Calculated properties

The (11-20) facet of Hf<sub>2</sub>S [P-3m1] (6.8 Å film) was studied in r²SCAN+SOC (remark: doubtful: it includes the strain energy of another functional's geometry), where its specific surface energy equals 1.88 J/m2. A slab model of the (001) surface of Sc<sub>2</sub>Zr<sub>2</sub>N<sub>3</sub> (about 11 Å thick (on the ordered crystal's own axes)) was studied in LDA, where its DOS within ~0.2 eV of E<sub>F</sub> equals 0.611 states/eV per atom. Within SOGGA11, neutral antisite Fe on the Ni sublattice in MoFeRhNi [I-4m2] (36-atom cell) is found to have a DOS within ~0.4 eV of E<sub>F</sub> of 0.962 states/eV per atom, an electron spin polarization in an energy window around E<sub>F</sub> of -16.67 %, a total magnetization of the cell of 21.28 μB and a largest on-site spin moment of 2.173 μB. Within HSE06, the (11-20) facet of KLiS [P6<sub>3</sub>/mmc] (4.2 Å film) is found to have an average nearest-neighbor distance of 2.487 Å, a film thickness (nucleus to nucleus) of 2.331 Å and a shortest nearest-neighbor distance of 2.175 Å. Br substituting for Se (4-fold site) in W4AlSe8 [F-43m] (1 in 16) was studied in LDA (remark: doubtful: the cells may differ in a second way, such as a distortion that only some of them made, so their differences needn't come from the stated change), where its DOS within ~0.4 eV of E<sub>F</sub> equals 0.425 states/eV per atom. A neutral N interstitial in RhBi4 [C2/m] (30-atom cell, Rh-rich) was studied in vdW-DF-cx (remark: doubtful: it includes the strain energy of another functional's geometry), where its energy of formation equals 1.80 eV. Within PBEsol, a substitutional P impurity at the Se site (next to 3 Cd and 1 Mg) in MgCd<sub>5</sub>S<sub>2</sub>Se<sub>4</sub> [R3] (1 in 8) is found to have a substitution energy E<sub>sub</sub> of 2.30 eV. Within PBEsol, the (110) surface of ScInZnSe3 [Cmcm] (11.2 Å film) is found to have a specific surface energy of 0.46 J/m2.